Compound; Symmetry; System; Functional; Remark; Result
molybdenite (MoS₂); P6₃/mmc; fluorine-hydrogen pair (F_S–Hᵢ), 2H polytype, at the measured lattice, charge 0, atom: S with 3 Mo at 2.39 to 2.41 Å, 3.7 Å from the defect; r2SCAN ΔSCF; such values missed their lab check, which had only other elements; "S 2p core-level binding energy shift from the defect-free crystal -0.14 eV; initial-state component of the sulfur 2p XPS chemical shift, referenced to the defect-free host -0.13 eV; final-state term of the S 2p CLS (referenced to the defect-free bulk) -0.01 eV"
addition channel of the gas-phase VOCl₃ + HCl reaction leading to V(OH)Cl₄; -; -; ωB97X-D3(BJ); -; "reaction entropy change ΔS at 298 K and a pressure of 1 bar -138.0 J/(mol K); ΔZPE_rxn 12.5 kJ/mol"
the transition state of the gas-phase protolysis ZnCl2 + HI → ZnClI + HCl; -; singlet path; ωB97X-D3(BJ); -; "d(Zn–Cl) of the breaking bond 2.26 Å; MBO(Zn–Cl) for the breaking bond 0.70; d(H–I) of the breaking bond 1.81 Å; MBO(H–I) for the breaking bond 0.60; bond-forming Zn···I distance 2.64 Å; MBO of the forming Zn–I bond 0.61"
(111) surface of iridium with 25% of its fcc hollows occupied by oxygen in a 2×2 superstructure; -; "Cl atom (in CH3Cl2Si; bonded to Si, and to Ir of the surface) of reacted SiMeCl3 (split into CH3Cl2Si (on Ir and O) and Cl (on Ir)), surface concentration Γ = 0.98 nm⁻²"; r2SCAN ΔSCF on r2SCAN+rVV10 geometries; "not checked against measurements; other products may be lower"; "core-level Cl 2p3/2 binding-energy shift (relative to Cl bonded to Si in gaseous SiMeCl3, after adding the adsorbate-free surface's work function) -1.43 eV; initial-state part of the Cl 2p3/2 shift (relative to Cl bonded to Si in gaseous SiMeCl3, after adding the adsorbate-free surface's work function) 1.29 eV; final-state (screening) part of the Cl 2p3/2 shift (relative to Cl bonded to Si in gaseous SiMeCl3, after adding the adsorbate-free surface's work function) -2.72 eV"
reaction Ir(acac)* → Ir(CH3C(O)CHC(CH2)O)* + H* on Si-terminated IrSi(011) (axes b < a < c); -; acac: acetylacetonate; RPBE//rev-vdW-DF2; this method puts whole depositions too far uphill; energy of reaction with all species adsorbed separately 0.12 eV
fully H-covered 4H-SiC(0001) with one adatom on each top Si site; -; reaction Si-H* + MoOCl4 → Si-Cl* + MoHOCl3, A = 0.98 nm² per cell; optB88-vdW//r2SCAN+rVV10; "not checked against measurements; on the hexagonally stacked one of this polytype's two terraces"; "ΔE_r for forming the adsorbed products from the non-interacting reactants -0.75 eV; reaction energy to the fully separated products, referenced to the separated reactants -0.28 eV; E_des of the gaseous product 0.46 eV"
Si-site-doped SiGe (F-43m) with 2.2×10²⁰ Al atoms per cm³ (0.926% of that sublattice); -; chemically ordered alloy, periodic neutral impurities, r2SCAN lattice of the undoped host, spin-orbit coupling neglected; LAK on r2SCAN geometries; not checked against measurements; E_V − E_F (undoped host with the same number of holes in jellium) 0.134 eV
alpha-quartz GeO₂; -; oxygen vacancy (V_O), ground-state configuration in each charge state; HSE06 hybrid DFT; not checked against measurements; "(+2/0) charge transition level above the VBM at -1.5% hydrostatic volume change 2.519 eV; (+2/0) charge transition level above the VBM at +1.5% hydrostatic volume change 2.493 eV; CTL (+2/0) referenced to the valence band edge, -2% in-plane biaxial strain on (001) 2.564 eV; thermodynamic transition level (+2/0) relative to the valence band maximum, uniaxial stress along [100] giving -1% strain, energetically preferred orientation 2.547 eV; thermodynamic transition level (+2/0) relative to the valence band maximum, uniaxial stress along [100] giving +1% strain, energetically preferred orientation 2.529 eV"
the gas-phase dissociative ionization e⁻ + Hguan → CH3CHNHC(N(CH3)2)NCH(CH3)2 + CH3⁺ + 2 e⁻; -; parent molecule: N,N'-diisopropyl-N'',N''-dimethylguanidine; r2SCAN-D4//ωB97X-D3(BJ); -; E_th (thermochemical, 0 K) 13.24 eV
bare W(110); -; "HfCl4 adsorbed on a full inhibitor layer of 1,2-ethanedithiol (bound by ethanedithiol → C2H4* + 2 S* + H2; 2.0 per nm²), less one molecule per cell,, 1.48 nm² cell"; optB88-vdW//r2SCAN+rVV10; not checked against measurements; molecular adsorption energy (negative if bound) -1.94 eV
*Ti(NH₂)Cl₂ → *Ti(NH₂)Cl + *Cl on the N/Ti-terminated TiN(100) facet; -; -; rev-vdW-DF2; this method missed its lab check; E_a from the adsorbed reactant 0.87 eV
free-standing (001) slab of polar orthorhombic (Pca21) HfO₂ with 4 cation layers; -; polar c axis, coverage of 2 H₂O per 26 Å² on each face; r2SCAN on r2SCAN+rVV10 geometries; "the same calculation in r2SCAN+rVV10 missed its lab check; includes the effect of the field from its faces' net charge; it may have no barrier to the lower form; rough, as the bare film leaves this phase; only metastable"; [E(slab + n H₂O) − E(bare slab) − n E(H₂O)]/n -1.326 eV
beta-Si3N4; P63/m; Se on N's site, on the N site with 3 Si neighbours at a mean 1.73 Å, net spin 1 μB at charge +2 and 0 μB at charge +1, in a metastable form at charge +1; r2SCAN meta-GGA; one charge would lose its carrier to a band; "total mass-weighted distortion ΔQ (+2/+1) 1.11 amu^½ Å; largest atomic displacement between the +2 and +1 charge states 0.14 Å"
gas-phase dissociative ionization e⁻ + IrCp(CO)(NCMe) → IrCp(NCMe) + CO⁺ + 2 e⁻; -; NCMe: acetonitrile; B2GP-PLYP-D3(BJ)//ωB97X-D3(BJ); not checked against measurements; E_th (thermochemical, 0 K) 17.13 eV
conversion of adsorbed CH₃ and adsorbed oxygen into adsorbed CH₂ and adsorbed OH on Co(0001); -; -; harmonic transition-state theory on rev-vdW-DF2; this method missed its lab check on barriers; "log₁₀(k_1/s⁻¹), forward step, per site with θ = 1 for each adsorbed reactant, T = 200 °C 0.8; log₁₀(k_1/s⁻¹), forward step, per site with θ = 1 for each adsorbed reactant, T = 300 °C 3.0; log₁₀(k_1/s⁻¹), forward step, per site with θ = 1 for each adsorbed reactant, T = 400 °C 4.5; 300 °C reverse rate constant per site at unit coverages, log10(k/s⁻¹) 6.1"
otherwise clean silicon(001)-2×1, strained by +3.0% in-plane; -; reaction H* + H* → H2(g) (recombinative desorption) at the two atoms of one dimer (Si-H and Si-H), A = 2.51 nm² per surface cell; r2SCAN+rVV10; this method missed its lab check on barriers; "activation barrier 2.49 eV; reverse barrier height with respect to the products in their adsorbed state 0.37 eV"